Within r2SCANh, Cs<sub>2</sub>MnInCrAsF<sub>6</sub> in P2<sub>1</sub> is found to have a net moment of 0.00 μB per atom.

Within r2SCAN, V<sub>5</sub>Fe<sub>4</sub>B<sub>2</sub> in Cmmm is found to have a largest atomic moment of 2.54 μB, a magnetisation of 0.40 T and a size of the spin polarisation at Fermi level of 27 %.

Within r2SCAN, ordered FeGa<sub>0.5</sub>Al<sub>0.5</sub> in Pmmm is found to have an energy of formation of -0.13 eV per atom.

Mo<sub>2</sub>SiO<sub>5</sub> in P-1 was studied in PET-MAD, harmonic, on a structure that the potential relaxed and DFT didn't, where its lowest optical phonon at Γ (negative if imaginary) by a learned potential equals 140 cm⁻¹, its highest phonon at Γ without the LO shift by a learned potential equals 1026 cm⁻¹, its lowest phonon among the waves that double the cell (negative if imaginary) by a learned potential equals 63 cm⁻¹, its most imaginary phonon (negative, or 0 if there is none) by a learned potential equals 0 cm⁻¹, its top of the phonon spectrum by a learned potential equals 1055 cm⁻¹ and its mean phonon frequency by a learned potential equals 427 cm⁻¹.

Within r2SCAN+U, CoZrRuO<sub>6</sub> in P-31c is found to have a computed least direct gap of 0.78 eV.

MoMnC (11-1) in P2<sub>1</sub>/c was studied in PBEsol, where its work function equals 4.16 eV.

Within r2SCAN, PtTi<sub>2</sub>O<sub>6</sub> in Pnnm is found to have a net moment of 0.00 μB per atom.

Within r2SCAN+U, K4Cu4OCl10 in C2/c is found to have a net moment of 0.00 μB per atom.

NaCoO<sub>2</sub> (sodium cobalt oxide) in Pna2<sub>1</sub> was studied in HSE06, where its computed least direct gap equals 3.06 eV, its density equals 3.54 g/cm³ and its energy above competing phases equals 58 meV/atom.

Within r2SCAN+U+rVV10, FeRhO<sub>2</sub>(SO<sub>4</sub>) in Pm (remark: the magnetic order is undecided) is found to have a net moment of 0.01 μB per atom.

Within r2SCAN+rVV10, Mg<sub>2</sub>NiP<sub>2</sub> in P6<sub>3</sub>/mmc is found to have a largest atomic moment of 0.18 μB, a magnetisation of 0.06 T, a size of the spin polarisation at Fermi level of 19 % and a lead of parallel spins over the best other order of 10 meV per magnetic atom.

V7O13 in P-1 was studied in r2SCAN, where its shear modulus equals 96 GPa and its Young's modulus equals 249 GPa.

Within r2SCAN+rVV10, ErZrSbO5 in C2/c is found to have a volume of 13.4 Å³ per atom.

Within r2SCAN+rVV10, CsRb<sub>3</sub>CaCr<sub>3</sub>Br<sub>6</sub>Cl<sub>6</sub> in P1 is found to have a volume of 28.9 Å³ per atom.

Within r2SCAN, OsReCN<sub>3</sub> in P2<sub>1</sub> is found to have a bulk modulus of 381 GPa.

ScNiAs in F-43m was studied in r2SCAN, where its density equals 6.10 g/cm³, its energy above competing phases equals 7 meV/atom and its cohesive energy equals 4.93 eV/atom.

Within r2SCAN, Y<sub>3</sub>CuO<sub>5</sub> in P1 is found to have a volume of 14.9 Å³ per atom.

Within r2SCAN, BaMn<sub>2</sub>P<sub>2</sub> (001) in I4/mmm is found to have a surface energy of 0.70 J/m².

Within r2SCAN, Mn<sub>2</sub>FeCo in P4/mmm is found to have a net moment of 0.73 μB per atom.

PdZrO<sub>3</sub> in P2<sub>1</sub> was studied in r2SCAN, where its volume equals 11.8 Å³ per atom.

Within diffusion Monte Carlo on cohesion (with LDA's fixed nodes), CaF<sub>2</sub> (calcium fluoride) in Fm-3m is found to have a cohesive energy by diffusion Monte Carlo of 5.44 eV per atom. Experiment gives it a cohesive energy of 1548 kJ/mol (enthalpy of atomization).

K<sub>2</sub>Na<sub>7</sub>Sb<sub>3</sub> in P-3m1 was studied in HSEsol, where its computed least direct gap equals 1.30 eV, its computed band gap with spin-orbit coupling equals 1.11 eV, its density equals 3.07 g/cm³ and its energy above competing phases equals 7 meV/atom.

RuO3 in Immm was studied in r2SCAN+rVV10, where its volume equals 11.8 Å³ per atom.

Within r2SCAN, BeGa<sub>2</sub>SiN<sub>4</sub> in I-4 is found to have a volume of 9.7 Å³ per atom.

TiAgAu2P5 in Pm was studied in r2SCAN+rVV10, where its volume equals 17.2 Å³ per atom.

Within r2SCAN, Z phase (CrTaN) is found to have a volume of 11.1 Å³ per atom.

Within r2SCAN, Mn2P in P4/nmm is found to have a shear modulus of 82 GPa and a Young's modulus of 201 GPa.

FeCo<sub>3</sub>Rh<sub>4</sub>Si<sub>4</sub> in Pm was studied in r2SCAN, where its net moment equals 0.55 μB per atom.

Within r2SCAN, BaLaO<sub>2</sub> in P2<sub>1</sub>/m is found to have a net moment of 0.00 μB per atom.

Sr<sub>4</sub>ON<sub>2</sub> in P2/m was studied in r2SCAN, where its density equals 3.99 g/cm³, its energy above competing phases equals 21 meV/atom, its cohesive energy equals 4.12 eV/atom and its states at Fermi level equals 0.13 per eV per atom.

Within HSE06, Ba<sub>2</sub>NbMoO<sub>6</sub> in R-3m is found to have a computed least direct gap of 1.35 eV, a density of 6.79 g/cm³ and an energy above competing phases of 21 meV/atom.

Lu<sub>6</sub>CdSnO<sub>12</sub> in R3 was studied in r2SCAN, where its bulk modulus equals 166 GPa.